Computed values

La3Rh2CdGa2 in Amm2 / BEEF-vdW / E$_f$ -0.65 eV per atom
Cr6Al2GaB6 in C2/m, +2% biaxial strain in the (100) plane / r2SCAN / DOS near E$_F$ (about ±0.4 eV) 0.618 states/eV per atom / strain energy per atom 12.14 meV per atom / mean in-plane stress (negative in compression) 10.08 GPa
orthorhombic HfRuGe in #62 / r²SCAN-L / DOS near E$_F$ (about ±0.4 eV) 0.391 states/eV per atom
ThCr2Si2-type Co2SmP2, +1.6% uniaxial strain along [001] / PBEsol / total magnetic moment per atom 1.35 μB per atom
CoReAs2 in P63/mmc / r2SCAN / DOS near E$_F$ (about ±0.2 eV) 0.618 states/eV per atom / polycrystalline shear modulus in the Voigt-Reuss-Hill approximation 55.12 GPa / E$_{VRH}$ 150.8 GPa / c$_{11}$ 213.8 GPa / c$_{12}$ 179.6 GPa / c$_{13}$ 151.6 GPa
monoclinic CoPdAu$_2$Sn$_4$ in #12, (100)-plane biaxial strain: -1.6% / r2SCAN / lattice constant a 13.04 Å / length of lattice vector b 4.093 Å / unit-cell parameter c 7.121 Å / crystallographic density D$_x$ 10.76 g/cm^3 / average nearest-neighbour interatomic distance 2.642 Å / shortest Au–neighbor distance in the first coordination shell 2.718 Å
rhombohedral NdAgSeTe in #166 / GAM / computed band gap 0.00 eV
tetragonal Pb$_3$AsClBr$_2$ in #123 / r2SCAN / isotropic Poisson ratio (VRH) 0.298 / longitudinal wave velocity of the polycrystalline aggregate 3.072 km/s / S-wave velocity of the polycrystalline material 1.648 km/s / Debye temperature Θ$_D$ from the average sound velocity 171.3 K
orthorhombic Sb$_2$O$_2$Se in #71, at p = 1.5 GPa / PBEsol / computed band gap 0.00 eV
Nb6Fe7 in R-3m, on the lattice of Nb6V7 / PBEsol / computed band gap 0.00 eV
tetragonal WCo$_2$Ni in #123 / HSE06 (remark: doubtful: the average over energy may be far from the value at the Fermi level itself, and can even change the other way) / DOS near E$_F$ (about ±0.2 eV) 0.221 states/eV per atom
tetragonal Nb$_2$Ga in #139, with the lattice vectors of Nb$_2$Sn / r2SCAN (remark: doubtful: differences from other cells or methods may come from unequal k-meshes, smearings or other settings) / K$_0$ 99 GPa
C6H12S2 in P-1 / rVV10 / mean atomic volume 9.8 A^3/atom
tetragonal TaMoCo$_4$Al$_2$ in #123 / PBEsol / mean atomic volume 12.5 A^3/atom
FePd2Ni5 in I4/mmm / PET-OMat-S (machine-learned potential) / K$_0$ 183 GPa
Pt7Ni5 in Pmm2, +1% biaxial strain in the (010) plane / HSE12 / total magnetic moment per atom 0.63 μB per atom